We ran r2SCAN on the nearest metal to an H on metal at an O vacancy holding one H (charge -1; with two electrons trapped on metals) in amorphous In-Ga-Zn-O (In:Ga:Zn = 5:1:6) (remark: such values missed their lab check; a learned potential made the glass; most sites may ionize in a larger cell; some sites aren't minima in HSE06; some sites include a lasting rearrangement of the glass; most sites are probably less stable than at charge +1) and found that its absolute ⁶⁷Zn C_Q (mean of 13 sites where that metal is Zn) is 18.6 MHz, its lowest absolute value of C_Q(⁶⁷Zn) across 13 Zn-occupied sites is 7.0 MHz, its largest absolute ⁶⁷Zn quadrupole coupling constant C_Q among 13 sites occupied by Zn is 28.7 MHz and its spread (1 s.d.) in the absolute value of the nuclear quadrupole coupling constant C_Q of ⁶⁷Zn among 13 sites where the atom is zinc is 5.9 MHz.
We ran HSE06 on r2SCAN geometries on the nearest metal to an H on metal at an O vacancy holding one H (charge -1; with two electrons trapped on metals) in amorphous InZnO_x (In/Zn = 1/1) (remark: such values missed their lab check; a learned potential made the glass; most sites may ionize in a larger cell; some sites aren't minima in HSE06; most sites are probably less stable than at charge +1) and found that its absolute ⁶⁷Zn C_Q (mean of 12 sites where that metal is Zn) is 23.1 MHz, its lowest absolute value of C_Q(⁶⁷Zn) across 12 Zn-occupied sites is 8.6 MHz, its largest absolute ⁶⁷Zn quadrupole coupling constant C_Q among 12 sites occupied by Zn is 55.3 MHz and its spread (1 s.d.) in the absolute value of the nuclear quadrupole coupling constant C_Q of ⁶⁷Zn among 12 sites where the atom is zinc is 13.4 MHz.